DFT results

## OsKAs (P4/nmm)
r2SCAN meta-GGA results
formation enthalpy: -0.21 eV per atom

## CaAl3 (P63/mmc), spin-orbit: if heavy
r2SCAN meta-GGA results
Allen-Dynes logarithmic average frequency ωln (r2SCAN, any SOC correction included): 20.8 meV
intrinsic London penetration depth from r²SCAN, with any correction for spin-orbit coupling: 58 nm
intrinsic coherence length ξ0 (r²SCAN, SOC-corrected where applicable): 271 nm
spread of the SC gap Δ(k) over the FS (r2SCAN, incl. any SOC correction): 24 %
λ⟨ω²⟩ (r2SCAN, with any SOC correction): 322 meV²

## AuSi2As2P (Cmc21), (310) surface
r2SCAN meta-GGA results
surface energy per unit area: 0.52 J/m²

## TiGaBiSrO6 (Pm)
r2SCAN meta-GGA results
calculated density: 6.52 g/cm³
energy relative to competing phases: 52 meV/atom
cohesive energy (E_coh): 5.39 eV per atom

## BeZnTe2 (P-4m2)
G0W0 with spin-orbit coupling results
calculated band-gap energy: 2.71 eV

## Sn19Cu4Ba4 (I-43m)
r²SCAN+rVV10 results
wavenumber of the softest optical phonon: 34 1/cm
maximum phonon frequency ω_max at the Gamma point (no NAC): 211 1/cm
Ba vibrational wavenumber (in phase with its own images): 56 1/cm

## Ni3MgB2 (P6222)
r2SCAN meta-GGA results
formation enthalpy: -0.39 eV per atom

## TiCuO3 (P-1)
HSEsol results
optical permittivity ε_opt: 5.25
lowest optical phonon frequency at Γ: 131 1/cm
maximum zone-center phonon frequency with LO-TO splitting: 855 1/cm
Δn(0): 1.85
frequency of the softest polar mode: 135 1/cm

## MgNaKBr2Cl2 (Pnma)
r2SCAN meta-GGA results
volume per atom: 32.4 Å^3/atom

## Ti3MoC3 (Cmcm)
r2SCAN meta-GGA results
calculated density: 5.81 g/cm³
energy relative to competing phases: 79 meV/atom
cohesive energy (E_coh): 6.83 eV per atom
total DOS at the Fermi energy: 0.28 per eV per atom

## Sr4Sb2Se (I-42d)
G0W0 with spin-orbit coupling results
calculated band-gap energy: 2.01 eV

## SrS2O6 (R-3m)
r2SCAN meta-GGA results
calculated density: 3.31 g/cm³
energy relative to competing phases: 162 meV/atom
cohesive energy (E_coh): 4.53 eV per atom

## Ta2Nb4PtAl (Pmmm), (120) surface
r2SCAN meta-GGA results
WF: 4.16 eV

## AuZn2LuTe4 (R3m), carriers: electrons
HSE06 with spin-orbit coupling where it matters, at 300 K results
m*_DOS,e (HSE06): 2.20 m₀

## Ge4TeSe3 (R3m)
HSE06 hybrid DFT results
calculated band-gap energy: 0.37 eV

## Nb2MgSi2 (P4/mbm), (201) surface
r2SCAN meta-GGA results
surface energy per unit area: 1.99 J/m²

## LuWB4 (Pbam)
HSE06 hybrid DFT results
volume per atom: 10.2 Å^3/atom

## VAl3O7 (R3m)
r2SCAN meta-GGA results
net spin moment: 0.00 Bohr magnetons per atom

## Ba2PN3 (Cmce), wavelength: 248, thickness: 2000, diameter: 50, bias: 3, gap: HSE06, bands: semilocal
a photodiode's simulation (drift-diffusion, with HSE06's gap and AMSET on r²SCAN's bands) results
photodiode f_3dB: 0.86 GHz
QE at 248 nm: 100 %
bandwidth-efficiency product: 0.86 GHz
J_sat: 78.3 A/cm²

## Gd9Ti6NbO28 (P1)
r2SCAN meta-GGA results
remark: the magnetic order is undecided
net spin moment: 0.16 Bohr magnetons per atom

## Zn2Be49Pt12HfLu3Li5 (Pmm2)
r2SCAN meta-GGA results
formation enthalpy: -0.48 eV per atom

## Cs4RbSiBiAs2 (P21/m)
r2SCAN meta-GGA results
formation enthalpy: -0.53 eV per atom

## Hf3Ti (P63/mmc), wavelength: 633, thickness: 10
r2SCAN meta-GGA results
lowest plasma energy ħω_p over all polarisations: 3.83 eV
second-highest principal plasma energy divided by the highest: 0.98
spectral reflectance at 633 nm: 56 %
−ε1/ε2 at 633 nm: 0.00
lightness L*: 81
a* value: -4

## V3Al2Na3O12 (Ia-3d)
r2SCAN meta-GGA results
volume per atom: 11.1 Å^3/atom